Computed values

When Hf3SnO8 [P-43m] is calculated with HSE06+BSE, the refractive index at 589 nm with excitons is 2.275.
We ran HSE06+BSE on Sc₂InAl₃N₆ [P3m1] (fixed Sc₂GaAl₃N₆ cell) and found that its refractive index at 589 nm with excitons is 2.673.
We ran HSE06+BSE on Zn2Sn2GeO8 [C2] and found that its refractive index at 589 nm with excitons is 2.028.
When Mg3Cd2O5 [Immm] is calculated with HSE06+BSE, the refractive index at 589 nm with excitons is 2.103.
We ran HSE06+BSE on zinc-blende BeSe [F-43m] (-0.5% biaxial strain in the (001) plane) and found that its refractive index at 589 nm with excitons is 2.637.
We ran HSE06+BSE on BeTe [F-43m] (+3.38% shear strain between [110] and [001]) and found that its refractive index at 589 nm with excitons is 3.000. Measurements on unstrained BeTe (F-43m) find a refractive index of 2.65 (at 589 nm).
We ran HSE06+BSE on AlB3N4 [P-4m2] (+1.2% biaxial strain in the (001) plane) and found that its refractive index at 589 nm with excitons is 2.159.
When SrCaO₂ [P4/mmm] (at a pressure of 8 GPa) is calculated with HSE06+BSE, the refractive index at 589 nm with excitons is 2.043.
When CdSnTeO₆ [P312] is calculated with HSE06+BSE, the refractive index at 589 nm with excitons is 2.053.
When Sr₅MgS₆ [C2/m] (uniaxially strained by +2.4% along [010]) is calculated with HSE06+BSE, the refractive index at 589 nm with excitons is 2.372.
We ran HSE06+BSE on MgAs₂O₆ [P3̄1m] (uniaxially strained by -1.6% along [112̄0]) and found that its refractive index at 589 nm with excitons is 1.905.
When CdP₂O₆ [P3̄1m] is calculated with HSE06+BSE, the refractive index at 589 nm with excitons is 1.906.
We ran HSE06+BSE on Mg₂SrBr₆ [P6̄2m] and found that its refractive index at 589 nm with excitons is 2.230.
We ran G0W0+BSE on BaSi4O9 [C2] (on the lattice of PbSi4O9) and found that its refractive index at 589 nm with excitons is 1.764.
When InAl₂N₃ [P3̄m1] (at a pressure of 3 GPa) is calculated with HSE06+BSE, the refractive index at 589 nm with excitons is 2.492.
When Hf2N2Se [Immm] is calculated with HSE06+BSE, the refractive index at 589 nm with excitons is 3.003.
When MgZnGeO4 [Imma] is calculated with HSE06+BSE, the refractive index at 589 nm with excitons is 1.911.
We ran G0W0+BSE on MgYGaO4 [Imma] and found that its refractive index at 589 nm with excitons is 1.914.
When Ruddlesden-Popper Ba₂ZrO₄ [I4/mmm] (at a pressure of 3 GPa) is calculated with HSE06+BSE, the refractive index at 589 nm with excitons is 2.172.
We ran HSE06+BSE on YTlSe₂ [P6₃/mmc] (+2% (0001) biaxial strain, out-of-plane dimension fixed) and found that its refractive index at 589 nm with excitons is 3.179.
When Na₃TeF [Pm3̄m] is calculated with HSE06+BSE, the refractive index at 589 nm with excitons is 2.402.
We ran HSE06+BSE on GeSi₄C₅ [P3m1] (fixed SnSi₄C₅ cell) and found that its refractive index at 589 nm with excitons is 2.740.
We ran G0W0+BSE on Sr₃Ga₃Ge₂SbO₁₄ [P321] (+1.5% isotropic strain within the (0001) plane) and found that its refractive index at 589 nm with excitons is 1.851.
We ran G0W0+BSE on MgGaAlO4 [R3m] (on the lattice of MgInAlO4) and found that its refractive index at 589 nm with excitons is 1.905.